the rhodium bismuth sulfide RhBiS in P213 (external pressure of 3 GPa) was studied in r²SCAN, where its volume equals 19.2 Å3/atom.

intermetallic WCrNi6 in Pmm2 was studied in GGA-PBEsol, where its volume equals 11.0 Å3/atom.